Simulation summary

## breakup of the free SeH(CF3)⁻ ion into separated SeH and CF3⁻ fragments
ωB97M-V//ωB97X-D3(BJ) results
remark: not checked against measurements
fragmentation energy at 0 K: 1.08 eV

## gas-phase dissociation AlMe2(NHMe)⁺ → AlMe(NHMe) + CH3⁺
ωB97M-V//ωB97X-D3(BJ) results
remark: not checked against measurements
fragmentation energy at 0 K: 5.22 eV